| compound | symmetry | system | theory | remark | result |
|---|---|---|---|---|---|
| reaction Ru(acac)3* → Ru(CH3C(O)CHC(CH2)O)(acac)2* + H* on Ru(0001) precovered with 3.8 NH per nm² | - | 1.59 nm² cell, acac: acetylacetonate | harmonic transition-state theory on rev-vdW-DF2 | this method missed its lab check on clean surfaces' barriers; any barrier to entering the layer is left out; may be too fast, as any rise to the separated fragments isn't counted | log10 of the probability of reaction per impinging gas molecule at 300 °C, provided the layer does not block it 0.0 |
| (11-20) slab in vacuum with 6 cation layers cleaved from bulk wurtzite ZnO (space group P6_3mc) | - | clean surface | one-shot HSE06 on r²SCAN+rVV10 orbitals and geometries | not checked against measurements | γ_surf (mean of both faces) 1.04 J/m²; energy relative to bulk wurtzite (P63mc) 315.3 meV per cation |
| ordered Sc0.125Al0.875N | Cm | Mo at an interstitial site (Mo_i), chemically ordered alloy | DD-RSH-CAM | a lower state may be missing; a further charge may be stable; this method missed its lab check | q_max (stable charge states) 5 e; lowest stable charge state 0.00 e |
| (2×1)-reconstructed Si(100) surface with one Si–NH2 and one Si–H per dimer, all Si–NH2 on the same side of the row | - | C atom (in C5H8O2; bonded to H and 2 C) of reacted acetylacetone (enol) (inserted into a surface Si-Si bond), surface coverage 0.85 nm⁻² | r²SCAN+rVV10 | other products may be lower | C–H bond length 1.08 angstrom; shortest C–C bond length 1.34 angstrom; longest C–C bond 1.51 angstrom; vertical offset Δz from the highest non-H atom of the pre-adsorption surface 0.8 angstrom |
| In-Ga-Zn oxide (amorphous, 4:2:3 metal atomic ratio) | - | O atom (neighbours Zn at 1.91 Å (which has 4 O), Zn at 1.92 Å (4 O), Zn at 2.01 Å (4 O), Zn at 2.02 Å (5 O); 2.46 Å from the defect) at interstitial H (charge 0; as H on metal; nearest metals Zn at 1.8 Å, In at 2.0 Å, Zn at 3.1 Å, In at 3.1 Å and Zn at 3.1 Å) | HSE06 on r²SCAN geometries | a learned potential made the glass; the structure isn't a minimum in HSE06; this form is never the stable one in HSE06 | s-channel spin population in the atom's projector augmented-wave sphere 0.003 electrons; atomic p spin population (PAW sphere) 0.067 electrons |
| gas-phase dissociative electron attachment e⁻ + SnH(NMe2) → SnH⁻ + NMe2 | - | - | r²SCAN-D4//ωB97X-D3(BJ) | not checked against measurements | thermochemical threshold at 0 K 1.23 eV |
| glassy InGaZnO4 | - | O atom (bonded to 2 In and 2 Zn; 3.96 Å from the defect) at an O vacancy (charge 0; the missing O was bonded to 1 In and 3 Zn; nearest metals In at 1.5 Å, Zn at 2.0 Å, Zn at 2.1 Å, Zn at 2.2 Å and Ga at 3.9 Å) | r²SCAN | such values missed their lab check; a learned potential made the glass | oxygen-17 quadrupolar coupling C_Q 3.18 MHz; asymmetry parameter η of the electric field gradient tensor 0.34 |
| Si-O scission by HF with H3O⁺ (aqueous, HSQ cluster model SiH2(OH)-OSiH3) | - | associative route in 1 M pre-associated etchant with 3 extra explicit solvent waters | ωB97M-V/SMD//B3LYP-D4 | this method missed its lab check; the change with temperature is unreliable | overall free-energy barrier ΔG‡ (80 °C, largest climb from the reactants or any earlier minimum) 69.1 kJ mol⁻¹; log₁₀(k_TST/s⁻¹) per bond (80 °C, [preassociated etchant] = 1 M) 2.7 |
| ZnEt2 adsorbed on bare anatase TiO2(101) | - | molecular adsorption, coverage 0.52 nm⁻² | RPBE-D3//r²SCAN+rVV10 | not checked against measurements | E_ads (negative for stable adsorption) -0.74 eV |
| the aqueous cleavage of the Si-O bond of Si(OH)3-OSi(OH)3 (a cluster model of SiO2) by acid hydrolysis with H3O⁺ | - | no further explicit waters, etchant at 1 mol/L, associative path | ωB97M-V/SMD//B3LYP-D4 | this method missed its lab check; with so few waters the separated reactants lie too high, so the etchant seems too reactive | electronic energy of the reactant complex relative to the isolated reactants -55.4 kJ mol⁻¹; electronic energy of TS1 (Si–O bond formation) relative to the isolated reactants 41.6 kJ mol⁻¹; ΔEel(separated reactants → intermediate adduct) 3.9 kJ mol⁻¹; ΔE(TS2, Si–O cleavage) relative to separated reactants 17.7 kJ mol⁻¹; ΔEel(separated reactants → product complex) -2.3 kJ mol⁻¹ |
| bare Ge(100) p(2×2) surface with tilted dimers | - | O atom (bonded to H and C; donating an H bond to O) of intact adsorbed acetylacetone (enol), surface coverage 0.78 nm⁻² | r²SCAN ΔSCF on r²SCAN+rVV10 geometries | - | O 1s core ionization energy (relative to the vacuum level of the surface with no adsorbate, calibrated using one experimental peak) 536.75 eV |
| reaction SiH3OCH(CH2N(CH3)2)(CH3)* → SiH2OCH(CH2N(CH3)2)(CH3)* + H* on Ni/Si-terminated NiSi(010) (axes b < a < c) | - | - | RPBE//rev-vdW-DF2 | it probably has a faster way to split; the reactant is unbound in this method, so this means little | forward barrier Ea,fwd, referenced to the adsorbed reactant 0.06 eV |
| hydroxylated α-cristobalite SiO2(101) with 4.9 single silanols per nm² | - | etch step (*NH)2(*O)SiF + HF(g) + HF(g) → (*NH)(*O)SiF2···*NH2 + HF(g) (HF adding across the Si-N back bond, with a second HF as the proton's relay; NH in place of two of the site's O neighbours), in-plane supercell area: 1.63 nm2 | RPBE//r²SCAN+rVV10 | not checked against measurements; a better way to the gas may need less | desorption energy of the product molecule 0.36 eV |
| gaseous Fe(CO)3⁻ | - | doublet, anion of: tricarbonyliron | ωB97X-D3(BJ) | a ground state's spin is unsure | Hirshfeld atomic charge of Fe -0.12 e; sum of the C and O Hirshfeld charges in each carbonyl ligand -0.29 e; Hirshfeld spin population ρ_spin(Fe) 1.31; ρ_spin per CO ligand (Hirshfeld) -0.11 |
| gaseous WOI2 | - | - | PBE0-D3(BJ) | - | W-I coordination bond length, from central W to ligand I 2.607 angstrom; W-O coordination bond length, from central W to ligand O 1.667 angstrom; intrinsic atomic orbital (IAO) charge on the central W 1.06 e; q_Bader of the central W 1.69 e |
| polar orthorhombic (Pca21) ZrO2 with Si on 6.25% of the cation sites | - | (111) film at -2% biaxial strain, one quasi-random Zr30Si2O64 cell | r²SCAN | not checked against measurements; the polar phase is strongly distorted | a-axis length 5.288 angstrom; lattice constant b 5.028 angstrom; c-axis length 5.054 angstrom |
| gaseous TaEtCl⁻ | - | anion of: chloro(ethyl)tantalum | ωB97M-V//ωB97X-D3(BJ) | a ground state's spin is unsure | ground state multiplicity M 3 |
| Os | P63/mmc | Si_Os at the (0001) I2 stacking fault | RPBE on r²SCAN geometries | not checked against measurements; the reference site may not be converged | segregation energy at the site closest to the fault plane (negative = bound) -0.418 eV |
| thermal ALD of TiSi2 on Si-terminated C49-TiSi2(021) (axes a < c < b) from TiBr4, then SiH4, then H2 | - | doses: 10 Pa for 2 s then 100 Pa for 10 s then 100 Pa for 10 s, with 5 s purges | a mean-field microkinetic model on RPBE//rev-vdW-DF2 (worse than guessing on published processes) | this model missed its lab check; some by-products' volatility is assumed; no growth of TiSi2; that may be false, as this functional puts deposition too far uphill | net GPC (Si, 100 °C) 0.00 atoms/nm²; net GPC (Ti, 100 °C) 0.00 atoms/nm²; net GPC (Si, 200 °C) 0.00 atoms/nm²; net GPC (Ti, 200 °C) 0.00 atoms/nm² |
| AlN(10-10), with one F on each top Al and one H on each top N, after adsorbing 6.5 HF per nm² | - | reaction HF(g) → HF(surface, split or whole), in-plane supercell area: 0.93 nm2 | rev-vdW-DF2//r²SCAN+rVV10 | not checked against measurements; a rebuilt layer, which a real surface needn't reach | average reaction energy from zero to this coverage -1.15 eV; interval-averaged reaction energy (coverage from 4.3/nm² to the current coverage) -1.41 eV |
| the reaction Ta(CH3)3Cl2* → Ta(CH3)2Cl2* + CH3* on Si-terminated TaSi2(10-12) | - | - | harmonic transition-state theory on RPBE//rev-vdW-DF2 | the reactant is unbound in this method, so this means little | log10 kf(200 °C) in s⁻¹ 10.1; log10 kf(300 °C) in s⁻¹ 10.7; log10 kf(400 °C) in s⁻¹ 11.1 |
| wurtzite CdSe | P63mc | Ru substitutional on Cd (RuCd) | DD-RSH-CAM | - | lowest stable charge state 0.00 e |
| CH3C* on Rh(111) | - | periodic surface cell of 1.01 square nanometres | rev-vdW-DF2 | - | work function at an adsorbate density of 1.0 nm⁻² 4.99 eV; Δq_Bader per adsorbate (mean, negative for electron gain) at 1.0 nm⁻² -0.18 e; work function at an adsorbate density of 4.0 nm⁻² 4.10 eV; Δq_Bader per adsorbate (mean, negative for electron gain) at 4.0 nm⁻² -0.22 e; work function at an adsorbate density of 5.0 nm⁻² 3.92 eV; Δq_Bader per adsorbate (mean, negative for electron gain) at 5.0 nm⁻² -0.22 e |
| substitutional Cl on the Al site at the RuAl(110)/Ti(0001) coincidence interface | - | interfacial solute density of one atom per 1.26 nm², 10:18 surface cells in coincidence at 5.3°, titanium layer strained by -2.2% and -4.2% | RPBE | the same calculation in r2SCAN missed its lab check; an idealized interface, with no sites tried inside the Ti; the conductor would break within itself first | free-surface minus interface segregation energy per solute atom (Rice-Wang, negative = embrittling), with the solute on the RuAl fracture surface -2.29 eV |
| clean Cu(100) | - | ordered monolayer of the phosphonic acid C4H11O3P (R-PO(OH)2 → RPO3H* + ½ H2, R = butyl), coverage 4.51 molecules nm⁻², 2 per surface cell | rev-vdW-DF2 | this kind of calculation missed its lab check; such tilts were far too large | average inclination of the tails to the substrate normal 38 deg |
| TiN(111), with a full layer of O in the places of the next N, and H on one O in three, carrying the product of O-H* + MoO2Cl2 → O-MoO2Cl* + HCl | - | reaction MoO2Cl* + H2 → MoHO2* + HCl, 0.93 nm² slab cell, gas phase at 10 Pa | transition-state theory on rev-vdW-DF2//r²SCAN+rVV10 | not checked against measurements; a structure isn't fully relaxed; with estimated vibrations | log10(k_rev/s⁻¹) at 250 °C 9.1; log10 of the fraction of impinging molecules that react at 250 °C -18.2 |
| reaction Sc(Cp)* → Sc* + (Cp)* on Al/Sc-terminated Al3Sc(111) | - | - | RPBE//rev-vdW-DF2 | a much lower path may exist; DFT didn't follow the whole path | forward barrier Ea,fwd, referenced to the adsorbed reactant 2.16 eV |
| Ti(CH2)(CH3) adsorbed on Si-terminated TiSi(210) (axes b < c < a) | - | - | rev-vdW-DF2 | this method missed its lab check | E_form (ref. Ti(s), CH4(g), H2(g)) 0.99 eV |
| EtCOOH adsorbed on amorphous Al2O3 with 7.2 OH per nm² | - | molecular adsorption, coverage 0.90 nm⁻² | r²SCAN+rVV10 | one small patch, and a learned potential made the glass; the surface is metastable, as it has a lower form | shortest interfacial O-Al bond, adsorbate O to substrate Al 1.90 angstrom; shortest H···O hydrogen-bond distance in O-H···O, adsorbate as donor 1.53 angstrom; largest O-H bond length change, adsorbed minus free molecule 0.076 angstrom; largest C-O bond length change, adsorbed minus free molecule -0.066 angstrom |
| an isolated pair of neutral Na and Te atoms | - | lowest electronic state found, relative to the separate atoms | scalar-relativistic CCSD(T) | not checked against measurements | E_int at R = 1.3 Å 28.02 eV; E_int at R = 1.4 Å 19.29 eV; E_int at R = 1.5 Å 13.38 eV; E_int at R = 1.6 Å 9.220 eV; E_int at R = 1.8 Å 3.956 eV; E_int at R = 2 Å 1.091 eV |
| gas-phase reaction Zr(N(CH3)2)4 → ZrH(N(CH3)2)3 + CH3NCH2 | - | - | ωB97M(2)//PBE0-D3(BJ) | the same calculation in ωB97M-V missed its lab check on main-group barriers; the saddle lies below the separated products | activation enthalpy at 298 K (one step) 165.4 kJ mol⁻¹ |
| wurtzite GaN | P63mc | migration of the Ag interstitial, path: the lowest for long-range travel within one plane, charge +1 | r²SCAN | a rival form or path lies close; not checked against measurements | diffusion barrier at -1.5% volume change under isotropic (hydrostatic) strain 0.317 eV; diffusion barrier at +1.5% volume change under isotropic (hydrostatic) strain 0.309 eV; activation energy for migration under -2% biaxial strain in the (001) plane 0.472 eV; activation energy for migration under +2% biaxial strain in the (001) plane 0.235 eV; minimum hopping barrier among orientations at ε = -1% under uniaxial stress σ ∥ [100] 0.332 eV; minimum hopping barrier among orientations at ε = +1% under uniaxial stress σ ∥ [100] 0.294 eV |